Simulation summary

[r²SCAN with independent particles and HSE06's gap, at 589 nm] K2SnO3 [Pnma], gap: HSE06, wavelength: 589, thickness: 500: refractive index at 589 nm (for photon energies below the direct gap) = 1.74, birefringence at 589 nm (if below the direct band gap) = 0.039